According to HSE06, cubic Fr2NaYbF6 [Fm-3m, no. 225] has a calculated E_gap of 6.59 eV.